| compound | space group | functional | remark | formation enthalpy [eV atom⁻¹] |
|---|---|---|---|---|
| Mg2YAs2 | P-3m1 | optB88-vdW | doubtful: it includes the strain energy of another functional's geometry | -0.87 |
| scandium niobate (ScNbO4) | #15 | HSE06 | - | -3.19 |
| Sr2TaTiNi2As4 | C222 | SCAN+rVV10 | - | -0.83 |
| PtCu2 | P-3m1 | PET-OMat-S (machine-learned potential) | - | -0.10 |